First-principles data

[PET-OMat-S (machine-learned potential)] HfZr₂RuN₄ in I4/mmm: bulk modulus = 243 GPa
[Stillinger-Weber (force field)] Hg2SeS in Cmmm: bulk modulus = 57 GPa
[DFT (PBEsol)] YScCd in I4mm: bulk modulus = 56 GPa
[PET-MAD-S 1.6 (machine-learned potential)] InCu₄Sn in F4̄3m: bulk modulus = 96 GPa